First-principles data

[DFT-r2SCAN] molybdenum [Im-3m, no. 229], cleavage fracture on a (100) plane decorated with Y_Mo substitutional defects, 2.52 Y atoms/nm² (1 per 4 primitive surface cells), charge-neutral supercell, cleaved between atomic layers 1.58 Å apart (remark: not checked against measurements; r2SCAN probably overstates the clean faces' magnetism): change in the rigid work of separation per Y atom (from the pure crystal's) = -2.70 eV, peak traction (in rigid separation) = 35.8 GPa, relative change in the peak traction (from the pure crystal's) = -16.4 %